{"compound": "m-hafnium(IV) oxide", "system": "pair made of substitutional W on the Hf site and a Hf vacancy defect (W(Hf)–Vac(Hf)), spin magnetic moments of 1 and 0 μB in charge states -1 and -2, respectively", "method": "HISS", "remark": "one charge is never the lowest (negative U); such values missed their lab check", "reorganization energy in charge state -1, from the optimized geometry of charge state -2 [eV]": 1.66, "Huang-Rhys parameter for charge state -1, from the relaxed geometry of charge state -2": 48, "effective phonon energy ħΩ in charge state -1, along the -1/-2 configuration coordinate [meV]": 31, "reorganization energy in charge state -2, from the optimized geometry of charge state -1 [eV]": 1.70, "Huang-Rhys parameter for charge state -2, from the relaxed geometry of charge state -1": 43, "effective phonon energy ħΩ in charge state -2, along the -1/-2 configuration coordinate [meV]": 35}
{"compound": "tetragonal strontium titanium trioxide", "system": "Sr vacancy defect (Vac(Sr)), spin magnetic moments of 1 and 0 μB in charge states -1 and -2, respectively", "method": "HSE", "remark": "one charge is never the lowest (negative U); depends on the cell's size; may include a distortion of the host itself; from an extrapolated curve; such values missed their lab check", "reorganization energy in charge state -1, from the optimized geometry of charge state -2 [eV]": 1.11, "Huang-Rhys parameter for charge state -1, from the relaxed geometry of charge state -2": 46}
{"compound": "c-boron nitride", "system": "B on the N site (B(N)), spin magnetic moments of 1 and 2 μB in charge states +1 and 0, respectively", "method": "HSE", "remark": "the spin is unsure; such values missed their lab check", "reorganization energy in charge state +1, from the optimized geometry of charge state 0 [eV]": 0.83, "Huang-Rhys parameter for charge state +1, from the relaxed geometry of charge state 0": 9.0, "effective phonon energy ħΩ in charge state +1, along the +1/0 configuration coordinate [meV]": 84, "reorganization energy in charge state 0, from the optimized geometry of charge state +1 [eV]": 1.30, "Huang-Rhys parameter for charge state 0, from the relaxed geometry of charge state +1": 12, "effective phonon energy ħΩ in charge state 0, along the +1/0 configuration coordinate [meV]": 102}
{"compound": "hafnium zirconate (HfZrO4)", "space_group": "Pc, #7", "system": "pair made of substitutional Sc on the Hf site and an O vacancy defect (Sc(Hf)–Vac(O)), at an O site coordinated by 2 Hf and 1 Zr (mean distance 2.11 Å), magnetic moment 0 μB in charge state +1 and 1 μB in charge state 0", "method": "r²SCAN", "remark": "such values missed their lab check", "reorganization energy in charge state +1, from the optimized geometry of charge state 0 [eV]": 1.06, "Huang-Rhys parameter for charge state +1, from the relaxed geometry of charge state 0": 30, "effective phonon energy ħΩ in charge state +1, along the +1/0 configuration coordinate [meV]": 29, "reorganization energy in charge state 0, from the optimized geometry of charge state +1 [eV]": 0.98, "Huang-Rhys parameter for charge state 0, from the relaxed geometry of charge state +1": 28, "effective phonon energy ħΩ in charge state 0, along the +1/0 configuration coordinate [meV]": 29}
{"compound": "magnesium monoxide (MgO)", "system": "substitutional Tc on the Mg site (Tc(Mg)), spin magnetic moments of 3 and 2 μB in charge states +2 and +1, respectively", "method": "HISS", "remark": "such values missed their lab check", "reorganization energy in charge state +2, from the optimized geometry of charge state +1 [eV]": 1.25, "Huang-Rhys parameter for charge state +2, from the relaxed geometry of charge state +1": 15, "effective phonon energy ħΩ in charge state +2, along the +2/+1 configuration coordinate [meV]": 80, "reorganization energy in charge state +1, from the optimized geometry of charge state +2 [eV]": 1.27, "Huang-Rhys parameter for charge state +1, from the relaxed geometry of charge state +2": 15, "effective phonon energy ħΩ in charge state +1, along the +2/+1 configuration coordinate [meV]": 79}
{"compound": "beta-Ga2O3", "space_group": "C2/m", "system": "F on O's site next to a vacancy of Ga, on the Ga site with 4 O neighbours at a mean 1.84 Å and the O site with 3 Ga neighbours at a mean 1.91 Å, net spin 3 μB at charge +1 and 2 μB at charge 0, in a metastable form at charge +1", "method": "HISS", "remark": "such values missed their lab check", "reorganization energy in charge state +1, from the optimized geometry of charge state 0 [eV]": 1.34, "Huang-Rhys parameter for charge state +1, from the relaxed geometry of charge state 0": 37, "effective phonon energy ħΩ in charge state +1, along the +1/0 configuration coordinate [meV]": 31, "reorganization energy in charge state 0, from the optimized geometry of charge state +1 [eV]": 1.65, "Huang-Rhys parameter for charge state 0, from the relaxed geometry of charge state +1": 44, "effective phonon energy ħΩ in charge state 0, along the +1/0 configuration coordinate [meV]": 33}
{"compound": "beta-trisilicon tetranitride", "system": "pair made of substitutional Hf on the Si site and a N vacancy defect (Hf(Si)–Vac(N)), N site, CN = 3 (Si), d_avg = 1.74 Å, M = 0 μB (q = -1), 1 μB (q = -2), metastable at q = -1", "method": "r²SCAN", "remark": "such values missed their lab check", "reorganization energy in charge state -1, from the optimized geometry of charge state -2 [eV]": 0.66, "Huang-Rhys parameter for charge state -1, from the relaxed geometry of charge state -2": 13, "effective phonon energy ħΩ in charge state -1, along the -1/-2 configuration coordinate [meV]": 39, "reorganization energy in charge state -2, from the optimized geometry of charge state -1 [eV]": 0.65, "Huang-Rhys parameter for charge state -2, from the relaxed geometry of charge state -1": 13, "effective phonon energy ħΩ in charge state -2, along the -1/-2 configuration coordinate [meV]": 39}
{"compound": "corundum (aluminum(III) oxide)", "system": "Ni interstitial (Ni(i)), spin magnetic moments of 0 and 1 μB in charge states 0 and -1, respectively", "method": "HSE", "remark": "one charge is never the lowest (negative U); such values missed their lab check", "reorganization energy in charge state 0, from the optimized geometry of charge state -1 [eV]": 1.64, "Huang-Rhys parameter for charge state 0, from the relaxed geometry of charge state -1": 41, "effective phonon energy ħΩ in charge state 0, along the 0/-1 configuration coordinate [meV]": 33, "effective phonon energy ħΩ in charge state -1, along the 0/-1 configuration coordinate [meV]": 35, "0 K emission peak width (FWHM) for capture of a VBM hole by the -1 charge state [eV]": 0.67}
{"compound": "InGaZnO4", "space_group": "P2/m", "system": "Mg on Zn's site next to interstitial F, with its cations ordered, net spin 1 μB at charge 0 and 0 μB at charge -1", "method": "r²SCAN", "remark": "the same atoms are lower as another defect; from an extrapolated curve; such values missed their lab check", "reorganization energy in charge state 0, from the optimized geometry of charge state -1 [eV]": 0.36, "Huang-Rhys parameter for charge state 0, from the relaxed geometry of charge state -1": 8.2}
{"compound": "rutile titanium(IV) oxide", "space_group": "P42/mnm, #136", "system": "substitutional Mo on the Ti site (Mo(Ti)), spin magnetic moments of 1 and 2 μB in charge states +1 and 0, respectively", "method": "HSE", "remark": "depends on the cell's size; such values missed their lab check", "reorganization energy in charge state +1, from the optimized geometry of charge state 0 [eV]": 0.92, "Huang-Rhys parameter for charge state +1, from the relaxed geometry of charge state 0": 28, "effective phonon energy ħΩ in charge state +1, along the +1/0 configuration coordinate [meV]": 26, "reorganization energy in charge state 0, from the optimized geometry of charge state +1 [eV]": 0.87, "Huang-Rhys parameter for charge state 0, from the relaxed geometry of charge state +1": 30, "effective phonon energy ħΩ in charge state 0, along the +1/0 configuration coordinate [meV]": 22}
{"compound": "zinc monoxide (ZnO)", "system": "pair made of substitutional Na on the Zn site and an O vacancy defect (Na(Zn)–Vac(O)), spin magnetic moments of 0 and 1 μB in charge states +1 and 0, respectively", "method": "HISS", "remark": "one charge is never the lowest (negative U); such values missed their lab check", "reorganization energy in charge state +1, from the optimized geometry of charge state 0 [eV]": 1.37, "Huang-Rhys parameter for charge state +1, from the relaxed geometry of charge state 0": 79, "effective phonon energy ħΩ in charge state +1, along the +1/0 configuration coordinate [meV]": 15, "effective phonon energy ħΩ in charge state 0, along the +1/0 configuration coordinate [meV]": 17, "0 K emission peak width (FWHM) for capture of a VBM hole by the 0 charge state [eV]": 0.44}
{"compound": "diamond (carbon)", "system": "pair made of a substitutional Si impurity and a H interstitial (Si(C)–H(i)), total magnetization (μB): 1 for q = 0, 0 for q = -1, metastable minimum for q = 0", "method": "DD-r2SCAN", "remark": "the pair isn't bound at some charges; such values missed their lab check", "reorganization energy in charge state 0, from the optimized geometry of charge state -1 [eV]": 0.41, "Huang-Rhys parameter for charge state 0, from the relaxed geometry of charge state -1": 5.1, "effective phonon energy ħΩ in charge state 0, along the 0/-1 configuration coordinate [meV]": 80, "reorganization energy in charge state -1, from the optimized geometry of charge state 0 [eV]": 0.40, "Huang-Rhys parameter for charge state -1, from the relaxed geometry of charge state 0": 4.5, "effective phonon energy ħΩ in charge state -1, along the 0/-1 configuration coordinate [meV]": 88}